Calculations on a (010)-oriented MnP-type PdGe surface (space group Pnma, orthorhombic) (5.4 Å film) with PBEsol yield a work function of 4.50 eV. Calculations on a W-on-Ta substitution in TaAl3 (space group Cmmm, orthorhombic) (1 in 9) with r²SCAN yield a lattice constant a of 5.446 Å, a lattice constant b of 8.308 Å, a lattice constant c of 2.837 Å, a mean distance from the doped site to its 12 nearest neighbours of 2.811 Å and a change in volume per atom of -0.678 %. With r²SCAN, we obtain for the (010) surface of beta-Mn2V2O7 (space group C2/m) (8.5 Å film) a mean distance to the nearest neighbour of 1.769 Å, a distance between the film's outermost nuclei of 7.404 Å and a shortest distance between two atoms of 1.695 Å. Calculations on In6As5P (space group Cm, monoclinic) with PET-OMat-S (machine-learned potential) yield a volume of 29.1 Å³/atom. Measurements on unstrained Tl (α, P63/mmc) find a = 3.456, c = 5.526 Å (298 K). With PBE, we obtain for Tl (space group P63/mmc) (under -1% of biaxial strain in the (0001) plane) a lattice constant a of 3.581 Å and a lattice constant c of 5.593 Å. With LDA+U, we obtain for BaSrZrTiO6 (space group Pmm2, orthorhombic) a mean electron mass of 0.62 m_e. With WC, we obtain for a neutral vacancy on the Zn sublattice (site 3 of 5) in CdZn5O6 (space group P3m1, trigonal) (36-atom cell, from the pure elements) (remark: doubtful: it includes the strain energy of another functional's geometry) a defect formation energy of 5.57 eV. As measured, NbC (Fm-3m) has a mean surface energy of 2.35 J/m². With PBE, we obtain for a (10-10)-oriented NbC surface (space group P63/mmc, hexagonal) (10.8 Å film) a surface energy of 2.50 J/m2. Calculations on TaMo3S6Se2 (space group Imm2) with PBE+D3(BJ) (remark: doubtful) yield a density of states within about 0.4 eV of the Fermi level of 0.241 states/eV per atom. With r2SCAN+D4, we obtain for a sheet of Sb2SeTe2 (space group R3m) (1 layer) (remark: doubtful) an electron affinity of 4.59 eV. With PBEsol, we obtain for MgHg4Te5 (space group I-4m2, tetragonal) a volume of 34.4 Å³/atom. Experimentally, LiF (Fm-3m) has a formation enthalpy of -147.45 kcal/mol (single crystal, 298.15 K). Calculations on rock-salt LiF with LDA yield an energy of formation of -3.22 eV/atom.